DFT results

Hf2In5 (P4/mbm), (100) surface, 5.1 Å film by r2SCAN → D(E) averaged from about 0.2 eV below to about 0.2 eV above E$_{F}$ 0.658 states/eV per atom
tetragonal BaY$_{4}$In$_{5}$ (P4/mmm), (1 1 0) face, thickness t = 8.0 Å by PBEsol → D(E) averaged from about 0.2 eV below to about 0.2 eV above E$_{F}$ 0.981 states/eV per atom
trigonal Sc$_{2}$Pt$_{3}$Sn (P$\bar{3}$m1), (10$\bar{1}$0) face, thickness t = 11.9 Å by vdW-DF3-opt2 → D(E) averaged from about 0.2 eV below to about 0.2 eV above E$_{F}$ 0.499 states/eV per atom
CaZnIn$_{4}$, (110)-cut slab, approximately 13 Å thick, indexed in the ordered unit cell, with Mg on the outermost Ca sites by r2SCAN → D(E) averaged from about 0.2 eV below to about 0.2 eV above E$_{F}$ 0.329 states/eV per atom
orthorhombic RhSn$_{4}$ (Ccce), (0 1 0) face, thickness t = 11.5 Å by HSE06 → D(E) averaged from about 0.2 eV below to about 0.2 eV above E$_{F}$ 0.343 states/eV per atom
tetragonal SrZn$_{2}$Ge$_{2}$ (P4/nmm) by MS-B86bl → D(E) averaged from about 0.2 eV below to about 0.2 eV above E$_{F}$ 0.253 states/eV per atom
tetragonal Rh$_{3}$CoGa$_{4}$ (P4/mmm), (1 1 0) face, thickness t = 6.3 Å by r2SCAN → D(E) averaged from about 0.2 eV below to about 0.2 eV above E$_{F}$ 0.420 states/eV per atom, DOS spin polarization near E$_{F}$ -10.26 %, max. atomic spin moment m$_{s}$ 1.260 μB
Ta2PdAl3 (P63/mmc), (10-10) surface, 4.5 Å film by PBEsol → D(E) averaged from about 0.2 eV below to about 0.2 eV above E$_{F}$ 1.022 states/eV per atom
Co, (0001)-cut slab, thickness ~10 Å, Ir replacing the outermost Co atoms by HSE06 → D(E) averaged from about 0.2 eV below to about 0.2 eV above E$_{F}$ 0.384 states/eV per atom, DOS spin polarization near E$_{F}$ -15.16 %, max. atomic spin moment m$_{s}$ 2.051 μB
InSb2Se (R3m), sheet, 2 layers by HSE06+D3(BJ) → D(E) averaged from about 0.2 eV below to about 0.2 eV above E$_{F}$ 0.328 states/eV per atom
cubic Hf$_{2}$RuRh (Fm$\bar{3}$m), (1 1 0) face, thickness t = 9.1 Å by PBEsol → D(E) averaged from about 0.2 eV below to about 0.2 eV above E$_{F}$ 0.557 states/eV per atom
monoclinic Mo$_{2}$PtPd$_{6}$ (C2/m), (1 0 0) face, thickness t = 11.0 Å by PBEsol → D(E) averaged from about 0.2 eV below to about 0.2 eV above E$_{F}$ 0.888 states/eV per atom
Ti2NbCN2 (I4mm), (100) surface, 7.6 Å film by BLYP → D(E) averaged from about 0.2 eV below to about 0.2 eV above E$_{F}$ 0.428 states/eV per atom
MgYAu2Zn2 (P-3m1) by r2SCAN → D(E) averaged from about 0.2 eV below to about 0.2 eV above E$_{F}$ 0.430 states/eV per atom
tetragonal CaCu$_{4}$Zn$_{2}$ (I4/mmm), (1 0 1) face, thickness t = 3.9 Å by SOGGA (remark: doubtful: the k-mesh, or the interpolation on it, may be too coarse) → D(E) averaged from about 0.2 eV below to about 0.2 eV above E$_{F}$ 0.346 states/eV per atom
CaNiIn$_{2}$, (001)-cut slab, thickness ~8 Å, Al replacing the outermost In atoms by HSE06 (remark: doubtful) → D(E) averaged from about 0.2 eV below to about 0.2 eV above E$_{F}$ 0.443 states/eV per atom
Ag4Cu5 (P-1), (001) surface, 17.5 Å film by HSE06 → D(E) averaged from about 0.2 eV below to about 0.2 eV above E$_{F}$ 0.239 states/eV per atom
rhombohedral FeCo$_{3}$ (R$\bar{3}$m), (11$\bar{2}$0) face, thickness t = 7.4 Å by HSE06 → D(E) averaged from about 0.2 eV below to about 0.2 eV above E$_{F}$ 0.223 states/eV per atom, DOS spin polarization near E$_{F}$ 16.37 %, max. atomic spin moment m$_{s}$ 3.382 μB
trigonal Hf$_{2}$Zr$_{3}$N$_{4}$ (P$\bar{3}$m1), (10$\bar{1}$1) face, thickness t = 10.9 Å by r2SCAN → D(E) averaged from about 0.2 eV below to about 0.2 eV above E$_{F}$ 0.409 states/eV per atom
tetragonal Pt$_{3}$Cu$_{2}$ (P4/m), (1 1 0) face, thickness t = 4.3 Å by r2SCAN → D(E) averaged from about 0.2 eV below to about 0.2 eV above E$_{F}$ 1.000 states/eV per atom
monoclinic Sr$_{3}$Ir$_{2}$Ga$_{4}$ (C2/m), (0 1 0) face, thickness t = 4.5 Å by r2SCAN → D(E) averaged from about 0.2 eV below to about 0.2 eV above E$_{F}$ 0.469 states/eV per atom
tetragonal CeRuSi$_{3}$ (I4mm) by PBEsol → D(E) averaged from about 0.2 eV below to about 0.2 eV above E$_{F}$ 0.920 states/eV per atom
hexagonal Zr$_{4}$SnC$_{2}$Sb (P$\bar{6}$m2), (11$\bar{2}$0) face, thickness t = 8.4 Å by HSE06 → D(E) averaged from about 0.2 eV below to about 0.2 eV above E$_{F}$ 0.330 states/eV per atom
hexagonal ZrNiCuAl (P$\bar{6}$m2), (11$\bar{2}$0) face, thickness t = 6.2 Å by PBEsol → D(E) averaged from about 0.2 eV below to about 0.2 eV above E$_{F}$ 0.872 states/eV per atom